Computed values

formula  system  method  remark  result
reaction RuO(Cp)* → RuO* + (Cp)* on Ru(10-15)  -  rev-vdW-DF2  this method missed its lab check; the barrier may be too low, as DFT didn't follow the whole path  E$_a$ from the adsorbed reactant 0.30 eV
CH$_3$OH(a) → CH$_3$O(a) + H(a) on the Mo(321) facet  -  rev-vdW-DF2  this method missed its lab check  E$_a$ from the adsorbed reactant 0.30 eV; E$_{TS}$ relative to the gas-phase reactant -0.74 eV
reaction C6H6* → cyclo[CCHCHCHCHCH]* + H* on Si-terminated C54-TiSi2(111) precovered with 18.4 Si per nm²  surface cell area 1.36 nm²  r2SCAN+rVV10//rev-vdW-DF2  the same calculation in rev-vdW-DF2 missed its lab check on clean surfaces' barriers; the surface itself rearranges; the layer rearranges into a lower form than its reference; an adsorbed state may be short-lived; the layer is metastable; only an estimate, as no saddle converged  E$_a$ from the adsorbed reactant 0.70 eV; reverse reaction barrier with respect to separately adsorbed products 1.90 eV
CH$_3$CH$_2$CH$_2$C(a) → CH$_3$CH$_2$CHC(a) + H(a) on the Ir(111) facet  -  r2SCAN+rVV10//rev-vdW-DF2  the same calculation in rev-vdW-DF2 missed its lab check  E$_a$ from the adsorbed reactant 0.64 eV